First-principles data

Calculations on Si (110) [Fd-3m] on a Cu2GeS3 (010) [Cc] substrate with r2SCAN+rVV10 yield a work of separation per unit area of 2.37 J/m2, a d_min (film–substrate) of 2.22 Å and an interfacial dipole energy of -0.108 eV.

Calculations on TiC (100) [Fm-3m] on a CaIr2P2 (10-10) [P3221] substrate with r2SCAN+rVV10 (remark: this method failed a lab check: work of separation) yield a work of separation per unit area of 1.74 J/m2.

Calculations on ZrSi2 (010) [Cmcm] on a CaGe2O5 (10-1) [P-1] substrate, lattice match 3 with r2SCAN+rVV10 (remark: this method failed a lab check: work of separation) yield a work of separation per unit area of 2.78 J/m2.

With r2SCAN+rVV10, we obtain for Ag3Sn (001) [Pmmn] on an AgAlTe2 (110) [I-42d] substrate a d_min (film–substrate) of 2.64 Å and an interfacial dipole energy of -0.225 eV.

Calculations on CaZn2P2 (0001) [P-3m1] on a Xe (111) [Fm-3m] substrate, lattice match 2 with r2SCAN+rVV10 yield a work of separation per unit area of 0.200 J/m2, a d_min (film–substrate) of 3.50 Å and an interfacial dipole energy of 0.352 eV.

Calculations on P-6m2 GaSe(0001) on Pmc21 ScAlN2(010) [wurtzite (10-10)] with r2SCAN+rVV10 yield a work of separation per unit area of 0.580 J/m2, a d_min (film–substrate) of 3.07 Å and an interfacial dipole energy of 0.500 eV.

Calculations on Ca2MgNi16 (space group R3m) (partner: sapphire(0001), face: (0 0 1)) with GGA-PBEsol yield a W_ad on α-Al2O3(0001) (PBEsol) of 1.41 J/m2 and a wetting ratio on the (0001) surface of α-alumina using the PBEsol functional of 0.36.

With r2SCAN+rVV10, we obtain for SbI3 on BiTeBr a binding energy per unit area of 9.00 meV/Å², a d_interlayer of 3.57 Å and an interface dipole potential step of -0.0273 eV.